r2SCAN on r2SCAN+rVV10 geometries gives an N atom (bonded to 2 H, and to Si of the surface) of intact adsorbed NH2 on bare NiSi(010), in the setting Pnma, whose b is the shortest axis (coverage 0.89 per nm²) (remark: the thin slab distorts; the surface is metastable, as it has a lower form) a Bader effective charge of nitrogen in the ground state of -1.64 e, a Bader charge of N with the core hole (hole charge included) of -1.44 e and a Bader electron gain ΔN of the adsorbate in response to core ionization (overestimates the transferred charge) of 0.33.